Calculated properties

At the optB86b-vdW level, cubic ZrGe7F32 (I-43m, #217) shows an E_f of -2.56 eV atom⁻¹.
According to r²SCAN, the fluorine interstitial (F(i)) in monoclinic Hf2Ta2C3 (C2/m, #12) has a binding energy of a single interstitial F atom of 2.32 eV, a partial atomic volume of a single added F atom of 5.6 Å³ and a change in total cell magnetisation on addition of one fluorine atom of 0.00 μ_B.
According to r²SCAN, SrNi2Al9 (P6/mmm) has an E_f of -0.39 eV atom⁻¹.
At the r²SCAN level, the (010) surface of Y5Sn4 (Cmce) shows a surface energy of 1.11 J/m².
At the rev-vdW-DF2 level, the (001) surface plane of tetragonal Nb3Se2 (I4/mmm, #139) shows a WF of 4.18 eV.
According to G0W0 with spin-orbit coupling, tetragonal MgIn2S4 (P4_122, #91) has a computed band gap of 2.41 eV.
At the PBEsol level, monoclinic Cu8Ge3 (C2/m, #12) shows an E_f of 0.00 eV atom⁻¹.
According to r2SCANh, Zn4Ti5SiO16 (Cm) has an E_f of -2.74 eV atom⁻¹.